r2SCAN+rVV10 gives tetragonal TlMgPS4 [I-4, No. 82] a net magnetic moment of 0.00 μB per atom.

the learned potential PET-MAD, at its own relaxed structure and not DFT's predicts that monoclinic CuSi2O5 [C2/c, No. 15] has a volume in a learned potential, at its own relaxed structure of 10.63 Å³ per atom, a formation energy in a learned potential, at its own relaxed structures of -2.302 eV per atom and an energy above rivals in a learned potential, at its own relaxed structures of 141 meV per atom.